{"compound": "W(110)/m-HfO₂(010)/W(110) stack with 5.6 extra O atoms per nm²", "system": "W atom (bonded to 2 O at 2.11 to 2.18 Å and 7 W at 2.64 to 3.23 Å; in the electrode's outer plane) in a stack", "method": "LAK ΔSCF on r2SCAN geometries", "remark": "atoms' shifts narrowly missed their lab check; one small model of the interface", "core-level W 4f7/2 binding energy (from the Fermi level, calibrated to one measured line) [eV]": 31.36, "core-level W 4f binding-energy shift (relative to the mean line inside the electrode) [eV]": 0.20}
{"compound": "free pair of neutral krypton and cadmium atoms", "system": "most stable electronic state found, E = 0 for the dissociated atoms", "method": "scalar-relativistic ωB97M-V", "remark": "not checked against measurements", "interaction energy (0.3 Å apart) [eV]": 10347.8, "interaction energy (0.35 Å apart) [eV]": 7022.9, "interaction energy (0.4 Å apart) [eV]": 4982.5, "interaction energy (0.45 Å apart) [eV]": 3508.1, "interaction energy (0.5 Å apart) [eV]": 2530.5, "interaction energy (0.6 Å apart) [eV]": 1431.1}